| Crystal | Space group | Case | Method | Remark | Result |
|---|---|---|---|---|---|
| ordered Hg0.5Zn0.5Se | No. 33 | Cr-on-Zn substitution | HSE06 | - | transition level above valence band (+1/0) 0.52 eV; transition level below conduction band (+1/0) 0.55 eV |
| Ag2ZnSiTe4 | No. 82 | antisite Si on the Zn sublattice | HSE06 | - | transition level above valence band (+2/0) 0.61 eV; transition level below conduction band (+2/0) 0.95 eV |
| monoclinic HfO2 | - | vacancy–H defect pair (V_Hf–H_i) | HSE06 | - | transition level above valence band (-1/-3) 1.79 eV; transition level below conduction band (-1/-3) 3.90 eV |
| ordered Hf0.5Zr0.5O2 | No. 7 | La–La defect pair (La_Hf–La_Zr), ordered alloy phase | PBE0 | the host may rearrange around La_Hf–La_Zr(+1) | transition level above valence band (+1/0) 1.02 eV |